Calculated properties

Q: What does r2SCAN give for tetragonal Cu1 Si1 Zn4 (space group P4/mmm, tetragonal)?
A: The intrinsic resistivity at 300 K is 8 μΩ cm.

Task: estimate the r2SCAN result for orthorhombic Au1 Ta1 Ti2 (space group Ama2, orthorhombic) (constrained to the Ti2VAu lattice).
Answer: intrinsic resistivity at 300 K 34 μΩ cm

Q: What does PBEsol give for tetragonal Ag1 Cd1 Sc1 Y1 (space group P4mm, tetragonal) (remark: doubtful)?
A: The intrinsic resistivity at 300 K is 45 μΩ cm.

Task: estimate the PBEsol result for rhombohedral Ag2 Ba1 Pd1 (space group R-3m, rhombohedral) (remark: doubtful).
Answer: intrinsic resistivity at 300 K 23 μΩ cm

Task: estimate the PBEsol result for orthorhombic La1 Zn1 (space group Imma, orthorhombic).
Answer: intrinsic resistivity at 300 K 50 μΩ cm

Task: estimate the r2SCAN result for tetragonal C4 Nb3 Zr1 (space group I4/mmm, tetragonal).
Answer: intrinsic resistivity at 300 K 30 μΩ cm

Task: estimate the PBEsol result for cubic Mo1 Ni1 Ti2 (space group Fm-3m, cubic).
Answer: intrinsic resistivity at 300 K 12 μΩ cm

Task: estimate the r2SCAN result for trigonal Ba1 Ge2 Y1 Zn2 (space group P-3m1, trigonal) (constrained to the BaCaZn2Ge2 lattice).
Answer: intrinsic resistivity at 300 K 107 μΩ cm

Q: What does PBEsol give for monoclinic C3 V4 (space group C2/m, monoclinic)?
A: The intrinsic resistivity at 300 K is 21 μΩ cm.

Q: What does PBEsol give for Zr5TaSi4 (space group P4/m)?
A: The intrinsic resistivity at 300 K is 22 μΩ cm.

Task: estimate the r2SCAN result for orthorhombic Ti3 V1 (space group Cmcm, orthorhombic) (remark: doubtful).
Answer: intrinsic resistivity at 300 K 150 μΩ cm

Q: What does PBEsol give for tetragonal Au2 Ba1 Ga1 Zn1 (space group I-4m2, tetragonal)?
A: The intrinsic resistivity at 300 K is 32 μΩ cm.

Task: estimate the PBEsol result for tetragonal B1 In2 La1 Ru2 (space group P4/mmm, tetragonal).
Answer: intrinsic resistivity at 300 K 34 μΩ cm

Task: estimate the PBEsol result for BaSrCa2Cu (space group P4/mmm).
Answer: intrinsic resistivity at 300 K 49 μΩ cm

Q: What does r2SCAN give for CaAg5Si (space group P4/mmm) (on the lattice of CaPd5Si)?
A: The intrinsic resistivity at 300 K is 10 μΩ cm.

Task: estimate the PBEsol result for hexagonal Ir1 Ru7 (space group P-6m2, hexagonal).
Answer: intrinsic resistivity at 300 K 7 μΩ cm

Q: What does PBEsol give for orthorhombic C1 N2 Nb1 W2 (space group Imm2, orthorhombic) (constrained to the Ta2NbCN2 lattice)?
A: The intrinsic resistivity at 300 K is 31 μΩ cm.

Task: estimate the r2SCAN result for tetragonal Al4 Ir5 Ta1 (space group P4/mmm, tetragonal).
Answer: intrinsic resistivity at 300 K 5 μΩ cm

Q: What does r2SCAN give for orthorhombic Ag1 Mo1 Ru5 W1 (space group Amm2, orthorhombic)?
A: The intrinsic resistivity at 300 K is 31 μΩ cm.

Task: estimate the r2SCAN result for monoclinic Au1 S1 Te2 (space group Cm, monoclinic).
Answer: intrinsic resistivity at 300 K 64 μΩ cm

Task: estimate the PBEsol result for monoclinic Ag1 Sn3 Sr2 (space group Cm, monoclinic).
Answer: intrinsic resistivity at 300 K 143 μΩ cm

Task: estimate the PBEsol result for CaLa (space group P4/nmm).
Answer: intrinsic resistivity at 300 K 55 μΩ cm

Task: estimate the PBEsol result for Ir2CuAl (space group P4/mmm).
Answer: intrinsic resistivity at 300 K 18 μΩ cm

Task: estimate the r2SCAN result for trigonal La3 S2 Te1 (space group P-3m1, trigonal).
Answer: intrinsic resistivity at 300 K 45 μΩ cm

Task: estimate the PBEsol result for Mg4PdAl (space group I422).
Answer: intrinsic resistivity at 300 K 8 μΩ cm

Task: estimate the PBEsol result for orthorhombic Mo1 Si1 V2 (space group Ama2, orthorhombic) (remark: doubtful).
Answer: intrinsic resistivity at 300 K 85 μΩ cm

Task: estimate the r2SCAN result for HfTa3Si2 (space group Fmm2).
Answer: intrinsic resistivity at 300 K 34 μΩ cm

Task: estimate the PBEsol result for PtZnIn (space group F-43m).
Answer: intrinsic resistivity at 300 K 7 μΩ cm

Task: estimate the PBEsol result for orthorhombic Hf1 N4 Nb1 Ti2 (space group Pmm2, orthorhombic).
Answer: intrinsic resistivity at 300 K 27 μΩ cm

Q: What does PBEsol give for tetragonal Ir1 Ru1 Si2 Zr1 (space group I-4m2, tetragonal) (constrained to the ZrRuCoSi2 lattice)?
A: The intrinsic resistivity at 300 K is 16 μΩ cm.

Q: What does PBEsol give for cubic Co4 Sc1 Ti1 (space group F-43m, cubic)?
A: The intrinsic resistivity at 300 K is 43 μΩ cm.

Q: What does PBEsol give for tetragonal Ir1 La1 Sb1 (space group I4_1md, tetragonal)?
A: The intrinsic resistivity at 300 K is 110 μΩ cm.